When orthorhombic Ni5Si in Cmmm is calculated with r²SCAN, from the Fermi surface, the directionally averaged Drude plasma energy is 4.65 eV.
We ran the study of a defect (r²SCAN, against HSE06's band edges) on Na on Hg's site in MgHg4Te5 in I-4 and found that its defect formation energy for a midgap Fermi level, minimized over the allowed atomic chemical potentials is 0.70 eV.
When a (100) slab of orthorhombic LaCrO3 in Pnma is calculated with DFT-r2SCAN, the surface energy per unit area is 1.57 J m⁻².
When monoclinic RhAlSi in P21/m is calculated with DFT-r2SCAN, the volume per atom is 15.5 A^3/atom.
When the (103) surface of YNi2P2 in I4/mmm is calculated with RPBE, the DFT-RPBE adsorption energy E_ads of H is 0.17 eV, the DFT-RPBE adsorption energy E_ads of N is -0.21 eV and the DFT-RPBE ΔΔE_ads(H − N) is 0.387 eV.
When Zr3GeO8 in I-42m is calculated with DFT-PBEsol, the bulk modulus B_0 is 215 GPa.
We ran DFT-HSE06 on trigonal FeGeSbO6 in P-31c and found that its volume per atom is 10.4 A^3/atom.
We ran DFT-r2SCAN on orthorhombic Mg7SiN6 in Ibam and found that its shear modulus G is 90 GPa and its Young's modulus of elasticity is 220 GPa.
When monoclinic Na2Pb(C2O4)2 in C2/c is calculated with DFT-r2SCAN, the shear modulus G is 17 GPa and the Young's modulus of elasticity is 44 GPa.
We ran DFT-r2SCAN on monoclinic Ca2Ta2O7 in P21 and found that its density ρ is 6.55 g/cm³, its energy relative to the most stable decomposition products is -9 meV atom⁻¹ and its E_coh per atom is 6.96 eV atom⁻¹.
When tetragonal TiCo4Ge3 in P4/mmm is calculated with DFT-r2SCAN, the shear modulus G is 58 GPa and the Young's modulus of elasticity is 158 GPa.
We ran DFT-PBEsol on hexagonal Hf5Ge3 in P63/mcm and found that its density ρ is 12.41 g/cm³ and its DOS at the Fermi level is 0.39 per eV per atom.
We ran DFT-HSE06 on rhombohedral Ba3Ta2O8 in R-3m and found that its theoretical bandgap is 6.05 eV.
When a (11-26) slab of rhombohedral Hg5SeS4 in R3m is calculated with r²SCAN+rVV10, the surface energy per unit area is 0.40 J m⁻².
We ran DFT-r2SCAN on tetragonal ReBe16Sn7Ge8As32 in P-4 and found that its magnetic moment is 0.00 μB per atom.
We ran r²SCAN+U on monoclinic Li4Cr5Ti3O16 in Cm and found that its ΔE_f is -2.64 eV atom⁻¹.
When Ti10Ge3Si3 in P-62m is calculated with DFT-r2SCAN, the shear modulus G is 96 GPa and the Young's modulus of elasticity is 235 GPa.
We ran DFT-r2SCAN on CuTaO3 in C2/m and found that its elongation of the Wulff shape is 1.12, its equilibrium crystal shape (ECS) flatness is 1.012, its percentage area of the main crystallographic form in the equilibrium habit is 35 %, its weighted surface energy of the Wulff shape is 0.77 J m⁻², its formation energy of a 5-nanometer particle is -2.188 eV atom⁻¹ and its Wulff crystal sphericity is 0.91.
When hexagonal Sr24InSb8O3(BO3)7 in P-6m2 is calculated with r²SCANh, the bandgap calculated with spin–orbit coupling (SOC) is 2.52 eV, the density ρ is 4.38 g/cm³ and the energy relative to the most stable decomposition products is 63 meV atom⁻¹.
We ran DFT-r2SCAN on Hf2Pd3Zn in P4mm and found that its ΔE_f is -0.73 eV atom⁻¹.
We ran r²SCAN+rVV10 on LiInSnSe4 in I-4 and found that its magnetic moment is 0.00 μB per atom.
We ran r²SCAN+rVV10 on hexagonal AlSe in P63/mmc and found that its volume per atom is 25.0 A^3/atom.
When TaPt4 in I4/m is calculated with r²SCAN+rVV10, the density ρ is 20.71 g/cm³, the energy relative to the most stable decomposition products is 59 meV atom⁻¹, the E_coh per atom is 7.16 eV atom⁻¹ and the DOS at the Fermi level is 0.97 per eV per atom.
When monoclinic C2SO4F4 in P21/c is calculated with DFT-r2SCAN, the ε_∞ (r2SCAN) is 2.08.
When Cd4ZnS5 in Cmc21 (carriers: holes) is calculated with DFT-HSE06, the smallest principal hole effective mass (HSE06) is 1.09 m₀, the HSE06 hole effective mass along the heaviest direction is 1.48 m₀, the assured valence-band density of states effective mass at the HSE06 level is 1.33 m₀, the valence-band N_v*K* at the HSE06 level is 1.1, the assured valence-band Fermi surface complexity factor N_v*K* from HSE06 is 1.1 and the smallest HSE06 direct gap between the top two valence bands near the band edge is 0.02 eV.
We ran r²SCAN+rVV10, against HSE06's band edges on the As(Se) defect in monoclinic Tl2Re3Se6 in C2/c and found that its depth of the defect's deepest level from the nearer band edge is 0.60 eV, its acceptor level position above E_v is 0.60 eV, its classical energy barrier to non-radiative capture at the defect is 0.83 eV and its acceptor-related photoluminescence band maximum ħω_max is 0.76 eV.
We ran DFT-r2SCAN on a (211) slab of cubic Ba4Pd3 in I-43d and found that its E_ads(H) from r2SCAN is -0.48 eV.
We ran DFT-r2SCAN on double perovskite Ba2HoSbO6 and found that its ΔE_f is -2.98 eV atom⁻¹.
We ran r²SCAN+rVV10 on monoclinic Zr5Ti7O24 in Pc and found that its magnetic moment is 0.00 μB per atom.
We ran derived from HSE06 and from a hydrogen-like model (on r²SCAN's band mass) on the Zn(Ga) defect in cubic Ga3AlP4 in P-43m and found that its ΔE between dopant acceptor level E_A and nearest band edge is 0.08 eV.
We ran HSE06, as a correction to r²SCAN+rVV10 on a (0001) slab of trigonal MgZn2N2 in P-3m1 and found that its ionisation potential at the HSE06 level is 3.97 eV and its E_vac − E_CBM (HSE06, most stable face) is 2.29 eV.
When the neutral Vac(N) defect in tetragonal TaWN in P4/nmm is calculated with DFT-r2SCAN, the vacancy-induced change in total magnetic moment is 0.00 μ_B.